With PBEsol ΔSCF on r²SCAN+rVV10 geometries, we obtain for a surface Ru atom (bonded to 12 Ru; 2.2 Å below the surface's top heavy atom; one of 8 alike) of adsorbate-free Ru(10-10) a Ru 3d5/2 core-level binding energy (CLBE, Fermi-level reference, aligned to one measured peak) of 280.13 eV and a Ru 3d5/2 chemical shift referenced to the substrate's own Ru 3d5/2 line of 0.14 eV. Calculations on a surface Ru atom (bonded to 6 Al and 4 Ru, and to Cl of the adsorbate; level with the adsorbate-free surface's top heavy atom; one of 3 alike) beside reacted MoOCl4 (split into Cl3MoO (on Al and Ru) and Cl (on Al and Ru)) on pristine RuAl (110) facet (coverage 1.00 per nm²) with r²SCAN ΔSCF on r²SCAN+rVV10 geometries (remark: its lab check passed, but had no case like this; its calibration, in a metal, may not carry over; other products may be lower) yield a Ru 3d5/2 core-level binding energy (CLBE, Fermi-level reference, aligned to one measured peak) of 278.62 eV.